HISS run on HfO4Si (space group #141), Ti on the Hf site (Ti_Hf), total spin moment of 0 μB in the 0 charge state and 1 μB in the -1 charge state (remark: this method missed its lab check) finished: (0/-1) CTL above the VBM = 3.91 eV, (0/-1) CTL below the CBM = 4.29 eV
DD-r2SCAN run on zincite (OZn), Cr on the Zn site (Cr_Zn), most favourable atomic arrangement for each defect charge (remark: not checked against measurements) finished: (+2/+1) CTL above the VBM = 1.60 eV, rate of change with pressure of ET − EV for the (+2/+1) level = -21 meV/GPa, pressure coefficient of EC − ε(+2/+1) = 36 meV/GPa
DD-r2SCAN run on bixbyite In2O3, interstitial H complexed with a native O interstitial (H_i–O_i), total spin moment of 1 μB in the 0 charge state and 0 μB in the -1 charge state (remark: one charge is never the lowest (negative U)) finished: (0/-1) CTL above the VBM = 2.15 eV, (0/-1) CTL below the CBM = 1.37 eV
DFT-HSE06 run on ordered Ga0.75Al0.25P (space group #215), Cr on the Al site (Cr_Al), chemically ordered alloy (remark: less sure for a partly filled d or f shell; a charge may not be stable; this method missed its lab check) finished: (-1/-2) CTL above the VBM = 2.09 eV, (-1/-2) CTL below the CBM = 0.20 eV
G0W0 from r2SCAN + r2SCAN relaxation energies run on BN (space group #216), vanadium on the B site (remark: less sure for a partly filled d or f shell; the host's gap may be too narrow; not converged with the cell's size; not checked against measurements) finished: (+2/+1) CTL above the VBM = 0.91 eV
DFT-HSE06 run on ordered Hf0.5Zr0.5O2 (space group #7), C on the O site complexed with La on the Hf site (C_O–La_Hf), ordered alloy, lowest-energy configuration for each charge state (remark: not checked against measurements) finished: (+1/-1) CTL above the VBM = 3.22 eV, rate of change with pressure of ET − EV for the (+1/-1) level = -1 meV/GPa, pressure coefficient of EC − ε(+1/-1) = 12 meV/GPa
DD-RSH-CAM run on α-As2Te3 (space group #12), vanadium on the As site, 4i site, CN = 6 (Te), mean d = 2.87 Å (remark: spin-orbit coupling matters here, and is left out; less sure for a partly filled d or f shell; this method missed its lab check) finished: (0/-1) CTL above the VBM = 0.15 eV, (0/-1) CTL below the CBM = 0.46 eV
DD-r2SCAN run on beta-N4Si3, B on the Si site complexed with a vacancy on the N sublattice (B_Si–V_N), 3-fold Si-coordinated N site, mean distance 1.73 Å, total magnetic moment 1 μB for q = -1 and 0 μB for q = -2 (remark: one charge is never the lowest (negative U); the pair isn't bound at some charges) finished: (-1/-2) CTL above the VBM = 5.23 eV, (-1/-2) CTL below the CBM = 1.72 eV
DFT-HSE06 run on wurtzite BeO, Au on the Be site (Au_Be) (remark: spin-orbit coupling matters here, and is left out; less sure for a partly filled d or f shell; the host's gap may be too narrow) finished: (+2/+1) CTL above the VBM = 0.80 eV, (+2/+1) CTL below the CBM = 8.77 eV, (+1/0) CTL above the VBM = 2.55 eV, (+1/0) CTL below the CBM = 7.02 eV, (0/-1) CTL above the VBM = 3.37 eV, (0/-1) CTL below the CBM = 6.19 eV
DFT-r2SCAN run on beta-Ga2O3, Ca on the Ga site complexed with Fe on the Ga site (Ca_Ga–Fe_Ga), most favourable atomic arrangement for each defect charge (remark: not checked against measurements) finished: (+1/0) CTL above the VBM = 0.53 eV, rate of change with pressure of ET − EV for the (+1/0) level = 20 meV/GPa, pressure coefficient of EC − ε(+1/0) = 25 meV/GPa
HISS run on alpha-quartz SiO2 (space group P3221), P on Si's site next to interstitial H, net spin 0 μB at charge 0 and 1 μB at charge -1 (remark: one charge is never the lowest (negative U); this method missed its lab check) finished: (0/-1) CTL above the VBM = 8.23 eV, (0/-1) CTL below the CBM = 0.74 eV
HSE06 on r2SCAN geometries run on extra Rh atom in borophosphosilicate glass with 3 B and 2 P per 14 Si, lowest-energy site per supercell, averaged over supercells (remark: not checked against measurements; the glass is a bond-switching model) finished: (+2/+1) CTL above the VBM = 1.37 eV, (+1/0) CTL above the VBM = 4.36 eV, (0/-1) CTL above the VBM = 4.65 eV
DD-RSH-CAM run on orthorhombic F3Y (space group #62), interstitial P (P_i) (remark: a lower state may be missing; the host's gap may be too wide; this method missed its lab check) finished: (+3/+1) CTL above the VBM = 7.43 eV, (+3/+1) CTL below the CBM = 6.09 eV, (+1/0) CTL above the VBM = 7.93 eV, (+1/0) CTL below the CBM = 5.59 eV, (0/-1) CTL above the VBM = 8.54 eV, (0/-1) CTL below the CBM = 4.97 eV
DFT-r2SCAN run on 4H-SiC (space group P63mc), P on Si's site next to interstitial N, in its lowest form at each charge (remark: the pair may not be bound; one charge would lose its carrier to a band; not checked against measurements) finished: (+2/+1) CTL above the VBM = -0.23 eV, rate of change with pressure of ET − EV for the (+2/+1) level = 3 meV/GPa, pressure coefficient of EC − ε(+2/+1) = 0 meV/GPa
DD-r2SCAN run on hexagonal GaN, Be on the Ga site complexed with Fe on the Ga site (Be_Ga–Fe_Ga), most favourable atomic arrangement for each defect charge (remark: its two charges lie on unlike sites or axes; not checked against measurements) finished: (0/-1) CTL above the VBM = 0.86 eV, rate of change with pressure of ET − EV for the (0/-1) level = -14 meV/GPa, pressure coefficient of EC − ε(0/-1) = 52 meV/GPa
DD-RSH-CAM run on GaAlSb2 (space group P-4m2), Cr on Ga's site, an ordered alloy (remark: spin-orbit coupling matters here, and is left out; may be too deep; less sure for a partly filled d or f shell; this method missed its lab check) finished: (0/-1) CTL above the VBM = 0.25 eV, (0/-1) CTL below the CBM = 0.91 eV